We ran r2SCAN molecular dynamics on one impact of a neutral 14.3 eV Xe atom on bare Pt(111) (incident at 45° from the normal, on a line that passes 0.92 Å from Pt at the top and 1.05 Å from Pt at the top, slab at 0 K) (remark: not checked against measurements; one trajectory, not a mean) and found that its kinetic energy of the reflected Xe is 6.53 eV, its share of its energy that the reflected Xe keeps is 45.7 %, its exit angle of the reflected Xe (from the normal) is 52 degrees and its scattering angle of the reflected Xe (from its incident direction) is 83 degrees.